First-principles data

formula  case  theory  remark  distance from adsorbate F to the bonded surface Ge atom [Å]
Ge(100)-(2×1), with one H on each dimer atom  F atom (bonded to Ge of the surface; 0.7 Å above the adsorbate-free surface's top heavy atom) of reacted ClF3 (split into ClF (on H) and 2 × F (on Ge)), coverage 0.78 per nm²  r2SCAN+rVV10  other products may be lower  1.79